We ran scalar-relativistic r2SCAN on an isolated pair of neutral Cr and Ba atoms (lowest electronic state found, spin-unrestricted) and found that its number of excess majority-spin electrons at a distance of 0.8 Å is 0.00, its number of excess majority-spin electrons at a distance of 0.9 Å is 0.00, its number of excess majority-spin electrons at a distance of 1 Å is 0.00, its number of excess majority-spin electrons at a distance of 1.1 Å is 0.00, its number of excess majority-spin electrons at a distance of 1.2 Å is 2 and its number of excess majority-spin electrons at a distance of 2.8 Å is 6.
We ran DD-r2SCAN on a vacant nitrogen site adjacent to germanium at the silicon position (Va_N–Ge_Si) in beta-Si3N4 (N site in a shell of 3 Si, mean radius 1.73 Å, charge states 0 and -1 with net moments of 1 μB and 0 μB respectively, the -1 state being metastable) (remark: from an extrapolated curve; such barriers missed their lab check, and real ones can be far lower) and found that its classical thermal barrier for electron capture from the 1D configuration-coordinate model, starting charge state 0 is 1.18 eV.
When a free-standing 1.77 nm thick (001) film of NbAs [I4_1md, #109] (thickness: 12 atomic layers, termination: asymmetric (Nb on top), top-side adsorbate: ordered H at 8.3 atoms/nm², temperature: 300 K, transport axis: in-plane <100> with the lower conductance) is calculated with PBEsol on rescaled r2SCAN geometries (remark: not checked against measurements; functionals differ widely on its moments), the width-normalized ballistic conductance at ΔE_F = -0.2 eV is 7.85 G₀/nm, the width-normalized ballistic conductance at ΔE_F = -0.1 eV is 7.77 G₀/nm, the width-normalized ballistic conductance at ΔE_F = +0.1 eV is 4.60 G₀/nm and the width-normalized ballistic conductance at ΔE_F = +0.2 eV is 3.28 G₀/nm.
When bis(ethylcyclopentadienyl)ruthenium adsorbed on a full inhibitor layer of acetic acid (bound by AcOH + OH* → C2H3O2* + H2O; 5.7 per nm²) on w-CoO(0001) with a bridging OH density of 5.7 × 10¹⁴ cm⁻² (Co native oxide model) (in-plane cell area 1.40 nm², pressure of the gas 10 Pa) is calculated with transition-state theory on rev-vdW-DF2//r2SCAN+rVV10 (remark: not checked against measurements; this method nearly closes the oxide's gap; with estimated vibrations), the log10 θ_mol,eq (fractional, non-reactive) at 250 °C is -9.9.
When the reaction SiH4* + Br* → SiH3* + HBr* on Mo(110) precovered with 6.2 Br per nm² (1.12 nm² cell) is calculated with harmonic transition-state theory on r2SCAN+rVV10//rev-vdW-DF2 (remark: the same calculation in rev-vdW-DF2 missed its lab check on clean surfaces' barriers; an adsorbed state may be short-lived; it may split as it lands; the barrier may be too high, as the path starts above the reactants' lowest state; only an estimate, as no saddle converged; further bonds break past the saddle), the log10 of the forward rate constant in s⁻¹ at 200 °C, per site at unit coverages is -9.2, the log10 of the forward rate constant in s⁻¹ at 300 °C, per site at unit coverages is -4.9 and the log10 of the forward rate constant in s⁻¹ at 400 °C, per site at unit coverages is -1.9.
When the complexation equilibrium [Ni(H2O)6]²⁺ + NO2⁻ ⇌ [Ni(NO2)(H2O)4]⁺ + 2 H2O in water (ligand, in any protonation state: nitrite) is calculated with ωB97M-V/SMD//B3LYP-D4 with 12 explicit outer waters (remark: this method missed its lab check; the method's mean absolute error on like measurements is 1.8 log units), the log stability constant (log₁₀ K) at 25 °C is 2.7 and the standard Gibbs free energy change for the reaction at 25 °C is -15.2 kJ mol⁻¹.
When HfO2:Co (Pca2₁, 9.38% cation-site substitution, 4.69% of O sites vacant for charge balance) (stress-free, one Hf29Co3O61 SQS, monodomain, 1 = long axis, 3 = polarization direction with fluorite as the nonpolar reference) is calculated with r2SCAN (remark: not checked against measurements), the piezoelectric constant e33 is -0.88 C m⁻², the piezoelectric constant e31 is -0.60 C m⁻², the piezoelectric constant e32 is -0.98 C m⁻², the piezoelectric constant e15 is 0.09 C m⁻² and the piezoelectric constant e24 is 0.77 C m⁻².
We ran ωB97M-V/SMD//B3LYP-D4 on the aqueous reaction Al(OH)2(H2O)-OSi(OH)3 + HBr (Al–O cleavage, Al silicate cluster model) (3 additional explicit water molecules, 1 M preassociated etchant, incoming ligand binds to the metal first) (remark: this method missed its lab check; the change with temperature is unreliable; the metal has fewer neighbors than in many solids, so may react far more easily than its film; the metal may hold too few waters; ωB97M-V's barriers on metals are below measured ones; forms with a further bridge, which can be much lower, were left out) and found that its ΔG‡(80 °C, largest rise from reactants or any earlier minimum) is 60.5 kJ mol⁻¹ and its log10 of the reaction rate per bond in 1/s from the Eyring equation at 80 °C with the preassociated etchant complex at 1 M is 3.9.
When the gas-phase oxidative addition Mo(CH2CHCH2)Cp(CO) + H2 → MoH2(CH2CHCH2)Cp(CO) is calculated with PBE0-D3(BJ)//ωB97X-D3(BJ) (remark: the same calculation in ωB97M-V missed its lab check on activation energies), the enthalpy of the singlet transition state for step 2 of 2 relative to the separated reactants at 298 K is -91.7 kJ mol⁻¹.
We ran ωB97M-V//ωB97X-D3(BJ) on the formation of the AsH(NCO)⁺/H⁻ ion pair in electron collisions with free AsH2(NCO) molecules (remark: not checked against measurements) and found that its reaction threshold energy from thermochemistry at 0 K is 10.65 eV.
We ran rev-vdW-DF2//r2SCAN+rVV10 on the reaction BCl* → B* + Cl* (decomposition of an adsorbed fragment; the group's Cl moves to a surface Si atom that is two bonds from its site) bridging the two atoms of one dimer (Si and Si) on otherwise clean Si(001)-2×1 (2.36 nm² cell) (remark: not checked against measurements) and found that its energy change of the reaction is 0.53 eV.
We ran rev-vdW-DF2 on MoOI on Si-terminated hexagonal MoSi2(10-11) (remark: this method missed its lab check on binding energies) and found that its Gibbs free energy change on adsorption (harmonic) at 200 °C and 10 Pa is -4.16 eV, its Gibbs free energy change on adsorption (harmonic) at 300 °C and 10 Pa is -3.85 eV and its Gibbs free energy change on adsorption (harmonic) at 400 °C and 10 Pa is -3.54 eV.
When iron at the barium position (Fe_Ba) in rhombohedral BaTiO3 (best-case growth conditions for incorporation, μ_Fe = 0 eV and μ_Ba = -4.01 eV with the elemental standard states as zero) is calculated with r2SCAN with HSE06 band edges (remark: not checked against measurements), the defect formation energy at the valence band maximum (q = +2) is -2.24 eV, the defect formation energy at the valence band maximum (q = +1) is -0.87 eV, the defect formation energy at the valence band maximum (q = 0) is 1.56 eV and the defect formation energy with E_F halfway between the VBM and CBM is 1.11 eV.
We ran scalar-relativistic r2SCAN on the Ca–Hf pair (neutral atoms, isolated) (lowest-lying state found, rV(r)/(Z_1Z_2) in atomic units) (remark: not checked against measurements) and found that its φ(r = 0.3 Å) is 0.119, its φ(r = 0.35 Å) is 0.0927, its φ(r = 0.4 Å) is 0.0727, its φ(r = 0.45 Å) is 0.0570, its φ(r = 0.5 Å) is 0.0452 and its φ(r = 0.6 Å) is 0.0297.
We ran RPBE//rev-vdW-DF2 on the CHCCH* fragmentation step giving CHC* + CH* on an Rh(211) slab (remark: not checked against measurements) and found that its ΔE_rxn (species adsorbed separately) is -0.56 eV.
When atomic Al adlayer on Ru(10-15) (supercell area of 1.35 nm²) is calculated with optB88-vdW//rev-vdW-DF2 (remark: not checked against measurements), the mean formation energy per adsorbate under Al-rich conditions (μ_Al of the bulk solid) at 0.7 nm⁻² is -1.89 eV, the mean formation energy per adsorbate under Al-rich conditions (μ_Al of the bulk solid) at 3.0 nm⁻² is -1.84 eV, the mean formation energy per adsorbate under Al-rich conditions (μ_Al of the bulk solid) at 5.9 nm⁻² is -1.83 eV, the mean formation energy per adsorbate under Al-rich conditions (μ_Al of the bulk solid) at 11.8 nm⁻² is -1.55 eV, the mean formation energy per adsorbate under Al-rich conditions (μ_Al of the bulk solid) at 14.8 nm⁻² is -1.27 eV and the mean formation energy per adsorbate under Al-rich conditions (μ_Al of the bulk solid) at 17.7 nm⁻² is -1.05 eV.
We ran CCSD(T)//ωB97X-D3(BJ) on the reaction YI2(g) + e⁻ → YI⁺(g) + I(g) + 2e⁻ (remark: not checked against measurements; includes a large, rough spin-orbit shift) and found that its reaction threshold energy from thermochemistry at 0 K is 9.95 eV.
When a homonuclear pair of neutral krypton atoms in isolation (lowest unrestricted SCF solution located) is calculated with scalar-relativistic r2SCAN, the number of excess majority-spin electrons at a distance of 2.4 Å is 0.00, the number of excess majority-spin electrons at a distance of 2.6 Å is 0.00, the number of excess majority-spin electrons at a distance of 2.8 Å is 0.00, the number of excess majority-spin electrons at a distance of 3 Å is 0.00, the number of excess majority-spin electrons at a distance of 3.25 Å is 0.00 and the number of excess majority-spin electrons at a distance of 3.5 Å is 0.00.
We ran rev-vdW-DF2 on the reaction SiH3OH* → SiH2OH* + H* on Ru/Si-terminated CsCl-type RuSi(110) (remark: it probably has a faster way to split) and found that its Si-H bond length in the transition state (breaking bond) is 3.27 Å, its modulus of the imaginary harmonic frequency of the transition structure on a rigid slab is 471 1/cm, its total net Bader charge of the adsorbed species in the TS geometry is 0.07 e and its ZPE difference between transition state and initial state is -0.07 eV.
We ran ωB97M-V/SMD//B3LYP-D4 on the second transition state in the aqueous oxidation of the Si-Si bond of Si(OH)3-SiH3 (a cluster model of silicon) by H2O2 with H3O⁺ (3 further explicit waters, etchant at 1 mol/L, its parts already together, multistep oxidation; at this point: Si-O forms, Si-Si breaks, O-O breaks and 2 H transfers) and found that its Si-Si Wiberg bond order (bond to the leaving group) is 0.68, its partial charge on the central Si from IAO population analysis is 1.60 e and its IAO charge q(Si) of the leaving atom is 0.27 e.
When a free-standing (011) film of 3 cation layers cut from polar orthorhombic (Pca21) ZrO2 (polar axis c, bare, faces named by its polarization as cut) is calculated with one-shot HSE06 on r2SCAN+rVV10 orbitals and geometries (remark: not checked against measurements; the film left that phase as it relaxed, and what it became depends on the search), the surface excess energy per unit area relative to the parent crystal, averaged over both sides is 1.299 J/m^2 and the energy with respect to the bulk monoclinic (P21/c) phase is 1085.2 meV per cation.
When the etch step (*O)SiF3 + HF(g) + HF(g) → *OH + HF(g) + SiF4(g) (HF breaking the last Si-O back bond, with a second HF as the proton's relay; once the site has reacted with 1 HF) on SiO2 (amorphous, F coverage 4.1 nm⁻²) (at the Si atom initially coordinated to three F at 1.56, 1.57 and 1.57 Å and one O at 1.61 Å, breaking the 1.61 Å bond, 1.45 nm² supercell) is calculated with r2SCAN+rVV10 (remark: not checked against measurements; one patch of a glass that a learned potential made; one site of one small amorphous model; the surface is metastable, as it has a lower form), the simultaneous adsorption energy of both reactant molecules (below zero when bound) is -0.85 eV, the E(separated products) − E(separated reactants) is -0.20 eV, the reaction energy from separated reactants to separated products at the most favorable site found is -0.26 eV, the E(adsorbed products) − E(separated reactants) is -1.00 eV and the total desorption energy of the two gaseous products is 0.80 eV.
When AlClI2 adspecies on the Al termination of CuAl2(001) (theta phase) is calculated with detailed balance with unit sticking on RPBE//rev-vdW-DF2 (remark: the same calculation in rev-vdW-DF2 missed its lab check on binding energies), the log10 k_des (s⁻¹) at 200 °C is 4.1, the log10 k_des (s⁻¹) at 300 °C is 6.3 and the log10 k_des (s⁻¹) at 400 °C is 7.8.
We ran r2SCAN+rVV10 on the reaction Si-N + H2S → Si-SH + H-N of one molecule with one Si-N bond in hydrogenated amorphous silicon nitride (SiN:H) with 20% H (modelled as Si44N62H26) (at one 1.75 Å bond picked as typical, with the attacked Si bonded to 4 N, and the leaving N to 3 Si at angles of 112° and 124° to the bond) (remark: this method missed its lab check on reaction energies; the glass is a bond-switching model; other bonds change too; the attacked bond doesn't fully break) and found that its reaction free energy ΔG (T = 25 °C, p = 1 bar for each gas) is 6.09 eV, its reaction free energy ΔG (T = 400 °C, p = 1 bar for each gas) is 6.78 eV and its reaction free energy ΔG (T = 900 °C, p = 1 bar for each gas) is 7.66 eV.